We ran r2SCAN on CsMg₃CdBi₃ in Pmm2 and found that its average electron effective mass is 0.11 m_e. We ran r²SCAN+D3(BJ) on niobium(IV) fluoride in I4/mmm (+1% (001) biaxial strain) and found that its strain perpendicular to the (001) plane is -0.086 %.